* electron-impact ion-pair formation from gas-phase Fe(CO)2(NO) producing Fe(CO)(NO)⁻ and CO⁺: B2GP-PLYP-D3(BJ)//ωB97X-D3(BJ) (remark: not checked against measurements) Eth (thermochemical, 0 K) 13.88 eV